NaAgClBr (R3m) (+3% biaxial strain in the (0001) plane) was studied in GGA-PBEsol, where its theoretical smallest direct gap equals 2.148 eV. Within HSE, ordered Zn0.5Hg0.5S0.5Se0.5 (R3m, no. 160) is found to have a theoretical smallest direct gap of 1.275 eV. zinc-blende AlAs (F-43m) (-1.2% uniaxial strain along [001]) was studied in PBE0@PBE, where its theoretical smallest direct gap equals 3.181 eV. As measured, unstrained AlAs (zincblende, F-43m) has a smallest direct gap of 3.14 eV (300 K, transmission). LuOCl (P4/nmm) (on the lattice of LaOCl) was studied in WC, where its theoretical smallest direct gap equals 4.315 eV. TiSiC2 (P63mc, no. 186) (in the unit cell of HfSiC2) was studied in HSEsol, where its theoretical smallest direct gap equals 1.753 eV. Within LAK, rutile HfO2 (-2% (001) biaxial strain) is found to have a theoretical smallest direct gap of 4.690 eV. Measurements on unstrained HfO2 (phase not stated) find a smallest direct gap of 5.9 eV. Within HSE06@PBE, ordered CdS0.5Se0.5 (R3m, no. 160) (+0.5% (0001) biaxial strain) is found to have a theoretical smallest direct gap of 1.525 eV. Within WC, ordered Ge0.5Si0.5C (P3m1, no. 156) is found to have a theoretical smallest direct gap of 3.024 eV. ordered AlP0.25Sb0.75 (Pmm2, no. 25) (-1% (001) biaxial strain) was studied in HSE06@PBE, where its theoretical smallest direct gap equals 1.247 eV. ordered AgCl0.5Br0.5 (Imma, no. 74) (+2.4% (001) biaxial strain) was studied in GGA-PBEsol, where its theoretical smallest direct gap equals 0.710 eV. Within TPSS, YScAlN3 (Pm) is found to have a theoretical smallest direct gap of 0.655 eV. Within HSE, Cu2ZnGeTe4 (I-4, no. 82) (+0.8% (001) biaxial strain) is found to have a theoretical smallest direct gap of 0.633 eV. LuYSc2O6 (R32, no. 155) was studied in HSE, where its theoretical smallest direct gap equals 5.192 eV. CaPb2Ti3O9 (P4mm) was studied in HSE, where its theoretical smallest direct gap equals 3.967 eV. Within GGA-PBEsol, perovskite CaTiO3 (Pnma, no. 62) (under uniaxial strain of +0.5% in the [001] direction) is found to have a theoretical smallest direct gap of 2.441 eV. In experiments on unstrained CaTiO3 (orthorhombic perovskite, Pnma), the smallest direct gap is 3.5 eV (Gamma-Gamma, approximate). K2AgTlF6 (Fm-3m) was studied in GGA-PBEsol (remark: doubtful: the gap is so narrow that the bands may be crossed or inverted), where its theoretical smallest direct gap equals 0.104 eV.